cubic TlMnF₃ (#221) by DFT (r2SCAN) → density ρ 6.94 g/cc, E_compound − E_competing phases -25 meV/atom, E_coh 4.13 eV per atom [experiment: density = 6.79 g/cm³ (cubic perovskite)]
tetragonal Zr₂As₃Se (#99) by linear response in r²SCAN → electron-phonon coupling strength 0.33